Simulation summary

## 180° domain wall on the (110) plane of Pca2_1 Hf0.5Zr0.5O2, with the tetragonal pattern kept and the polar layers in register, cations ordered in planes that alternate along a
r2SCAN+rVV10 results
mean bond distance around Zr atoms in the domain interior: 2.159 Å
mean bond distance around Hf atoms in the domain interior: 2.144 Å
lav(Zr), domain wall: 2.185 Å
lav(Hf), domain wall: 2.172 Å
⟨d(Hf)⟩, saddle point of wall motion: 2.189 Å
⟨d(Zr)⟩, saddle point of wall motion: 2.202 Å

## interstitial C atom at the asymmetric 53° (12 -10 -2 3)/(-4 -6 10 13) GB in hcp Ru, MLFF-screened site, rank 104 out of 123 counting from the most stable, areal solute concentration 0.77 atoms/nm²
r²SCAN results
remark: not checked against measurements
solute segregation energy with respect to the most stable solute site in bulk Ru (negative for attraction): 0.24 eV